{"compound": "D022 VAl3", "space_group": "I4/mmm", "system": "+2% biaxial strain in the (110) plane", "method": "hybrid DFT (HSE06)", "volume [Å³ per atom]": 14.9}